PBEsol predicts that a neutral germanium-on-rhodium antisite defect in CaRhGe2 (C2/m, No. 12) (32-atom simulation cell) has a density of states N(E) averaged over approximately EF ± 0.4 eV of 0.407 states/eV per atom. HSE06+D3(BJ) predicts that Si substituting for Se (site 4 of 4) in 4H-NbSe2 (P-6m2) (12.5% Si) has a density of states N(E) averaged over approximately EF ± 0.4 eV of 0.470 states/eV per atom. r2SCAN predicts that As substituting for S in Cu3SbS4 (P-43m) (12.5% As) has a density of states N(E) averaged over approximately EF ± 0.4 eV of 0.381 states/eV per atom. r2SCAN+SOC predicts that Hf8Ti8Al31Ga (R3m, No. 160) has a density of states N(E) averaged over approximately EF ± 0.4 eV of 0.370 states/eV per atom. SOGGA predicts that Ba3Ga2 (P4/mbm, No. 127) has a density of states N(E) averaged over approximately EF ± 0.4 eV of 1.258 states/eV per atom. r2SCAN+SOC predicts that a neutral Ta-on-Ti antisite (site 4 of 4) in Ti4TaRu3Cu2 (Cm) (30-atom cell) has a density of states N(E) averaged over approximately EF ± 0.4 eV of 0.598 states/eV per atom. HSE06 gives rhenium incorporated on the tungsten sublattice (site 1 of 3) in Ta3W3Mo (Cm, No. 8) (1/12 substitution) a density of states N(E) averaged over approximately EF ± 0.4 eV of 0.495 states/eV per atom. r2SCAN-L gives Y2Mg3SiGe (P-1) a density of states N(E) averaged over approximately EF ± 0.4 eV of 0.482 states/eV per atom. HSE06 predicts that Ti5VGa6 (Immm, No. 71) has a density of states N(E) averaged over approximately EF ± 0.4 eV of 0.421 states/eV per atom. AM05 gives W substituting for Ti in ZrTi2Mo (P4/mmm) (1 in 16) a density of states N(E) averaged over approximately EF ± 0.4 eV of 1.383 states/eV per atom. HSE06 gives a neutral In vacancy (site 2 of 3) in Ca2AgIn8 (P4/mmm) (33-atom cell) a density of states N(E) averaged over approximately EF ± 0.4 eV of 0.373 states/eV per atom. PBEsol gives calcium incorporated on the strontium sublattice in SrPd2Al (R-3m, No. 166) (1/8 substitution) a density of states N(E) averaged over approximately EF ± 0.4 eV of 0.443 states/eV per atom. HSE06 predicts that TiNbCo2Si2 (Cm, No. 8) has a density of states N(E) averaged over approximately EF ± 0.4 eV of 0.445 states/eV per atom and a ΔH_mix relative to NbCoSi (R-3m) and TiCoSi (R-3m) of 2.186 meV/atom. r2SCAN gives zinc incorporated on the hafnium sublattice in CdI2-type hafnium(IV) telluride (1/9 substitution) a density of states N(E) averaged over approximately EF ± 0.4 eV of 0.285 states/eV per atom. vdW-DF3-opt2 predicts that Y10FeNiTe8 (P4/m, No. 83) has a density of states N(E) averaged over approximately EF ± 0.4 eV of 0.691 states/eV per atom. LDA gives D019 Ti3In a density of states N(E) averaged over approximately EF ± 0.4 eV of 1.326 states/eV per atom.